Computed values

Compound & Space group & Case & Method & Remark & Result \\
\hline
ordered TaW1.5Mo0.5N3 & Amm2, #38 & +4.5% strain applied along the [010] axis & PET-MAD-S 1.6 (machine-learned potential) & - & mean atomic volume 10.5 Å³ per atom \\
hcp silver & P63/mmc, #194 & - & LDA & - & density of states within about 0.2 eV of the Fermi energy 0.286 states/eV per atom; mean carrier speed at the Fermi energy 12.91 10⁵ m/s \\
zinc-blende InP & F-43m & +2% biaxial strain in the (001) plane, other dimensions held & Vashishta (force field) & - & strain-induced change in total energy 9.460 meV/atom; average in-plane stress (tensile positive) 2.851 GPa \\
MnFePd3Ni3 & Amm2, #38 & - & RPBE & - & formation energy from the elements -0.13 eV per atom \\
cubic zinc hexafluorozirconate & - & - & PBE & - & bulk modulus K 79 GPa \\
Hf3Ta2 & P3m1, #156 & - & PBEsol & - & mass per unit volume 14.95 g/cm³; ⟨d_NN⟩ 3.023 Å; unit cell dimension a 3.030 Å; c-axis length 25.07 Å; avg. NN distance at the Hf site (12 neighbors) 3.054 Å \\
Fe6Co5Ni & Cmmm, #65 & +2% equibiaxial strain in (100), other strain components zero & EAM (force field) & - & strain-induced change in total energy 10.11 meV/atom; average in-plane stress (tensile positive) 6.864 GPa \\
HfPd & Pm-3m, #221 & - & PBE & doubtful: the cell isn't fully relaxed & mean atomic volume 18.5 Å³ per atom \\
HfGe2SiO8 & C2, #5 & - & PET-OMat-S (machine-learned potential) & - & mean atomic volume 17.9 Å³ per atom \\
Y2Co2O3S3 & P-4m2, #115 & - & PW91 & - & calculated bandgap 0.00 eV \\
ordered KCl0.8I0.2 & P4/mmm, #123 & - & r2SCAN & - & electron effective mass m* 0.46 mₑ \\
ordered In0.5Al0.5N & Pna21, #33 & +2% strain applied along the [010] axis & r2SCAN & - & mean atomic volume 12.8 Å³ per atom \\